DFT results

crystal, space group, system, method, remark, result
ZnAgAsO4, "I-4, no. 82", "+1.5% biaxial strain parallel to (001), zero out-of-plane strain", PBEsol, without LO-TO splitting, highest Γ-point phonon frequency 784 cm^-1
Ba4H4At3I, "I4mm, no. 107", -, optB88-vdW, -, hole effective mass m_h* harmonically averaged over directions 0.638 mₑ; arithmetic mean of the Voigt and Reuss shear moduli 15.02 GPa; E_Hill 37.75 GPa; C11 57.40 GPa; C12 12.23 GPa; C13 19.32 GPa
LuHBrI, P63mc, -, r²SCAN+rVV10, -, ΔH_f -1.65 eV/atom
PbZr, "Cmcm, no. 63", -, PBEsol, without LO-TO splitting, highest Γ-point phonon frequency 186 cm^-1